{"formula": "Ge₅Si₇C₄", "sg": "Pm", "case": "-1% uniaxial strain parallel to [001]", "xc": "DFT (PBEsol)", "volume [Å^3/atom]": 15}
{"formula": "C₆H₆O₇", "sg": "P2₁2₁2₁", "case": "pressure: 1.5 GPa", "xc": "GW (G₀W₀@r2SCAN)", "calculated minimum direct band gap [eV]": 7.906}